DFT results

formula	space group	method	result
triclinic TlGe2SbSe6	P1, triclinic	r2SCAN+rVV10	crystal density 5.44 g cm⁻³; cohesive energy 3.25 eV/atom
orthorhombic LiB6C	Amm2, orthorhombic	DFT-r2SCAN	calculated band gap 1.36 eV
monoclinic Hg2SnF6	C2/m, monoclinic	r2SCAN+rVV10	highest Γ-point phonon frequency without LO–TO splitting 591 cm⁻¹; Raman shift of the strongest line from 120 to 400 cm⁻¹ 186 cm⁻¹; Raman efficiency of the most intense line between 120 and 400 cm⁻¹ 346.8 10⁻⁹ per cm and steradian; total Raman efficiency S_tot in the 120–400 cm⁻¹ window without LO lines 456.8 10⁻⁹ per cm and steradian; area fraction of the most intense Raman band in the 120–400 cm⁻¹ range among all bands above 50 cm⁻¹ (excluding longitudinal modes) 36 %
tetragonal Sn2OS	P4/nmm, tetragonal	optB86b-vdW	net magnetization 0.00 μ_B/atom
rhombohedral RbClF2	R-3m, rhombohedral	DFT-HSE06	calculated smallest valence-to-conduction band separation at the same k-point 5.53 eV
tetragonal CaMgPt2	P4/mmm, tetragonal	DFT-r2SCAN	mean atomic volume 17.9 Å³/atom
orthorhombic B2SO6	Fdd2, orthorhombic	r2SCAN+rVV10	mean atomic volume 9.8 Å³/atom
Yb3AlC	Pm-3m	DFT-r2SCAN	crystal density 8.16 g cm⁻³; formation energy with respect to competing phases 78 meV/atom; cohesive energy 3.66 eV/atom; density of states at the Fermi energy 2.34 per eV per atom